Simulation summary

At the r²SCAN+rVV10 level, Cs2LiS4V (Fddd) shows a mean onsite force constant of the cesium atoms of 28 N/m, a mean onsite force constant of the lithium atoms of 59 N/m, a mean onsite force constant of the vanadium atoms of 416 N/m and a mean onsite force constant of the sulfur atoms of 126 N/m.